Computed values

* amorphous InGaZnO₄ with a low mass density of 5.53 g cm⁻³, O atom (bonded to 2 In, 1 Ga and 1 Zn at 2.03 to 2.18 Å), sample 1, generated by quenching, no defect introduced: r2SCAN with semicore states (remark: such values missed their lab check; a learned potential made the glass) electric quadrupole coupling constant C_Q of the O-17 nucleus -2.31 MHz